Computed values

monoclinic Cr₅KS₈ (C2/m, No. 12) by r2SCAN => mass per unit volume 3.55 g/cm3, energy relative to competing phases -14 meV atom⁻¹, atomization energy per atom 4.14 eV atom⁻¹
cubic NiAcO₃ (Pm-3m, No. 221) by r2SCAN => largest atomic magnetic moment 1.04 Bohr magnetons, saturation magnetization 0.20 T, spin polarization ratio at the Fermi energy (absolute value) 100 %, E(lowest non-FM order) − E(FM) 9 meV per magnetic atom
double perovskite barium manganese tungstate by r2SCAN => magnetization μ_0M (r2SCAN) 0.00 T
TlAl2ClF6 (P4bm) by r2SCAN => ΔE_f -3.27 eV atom⁻¹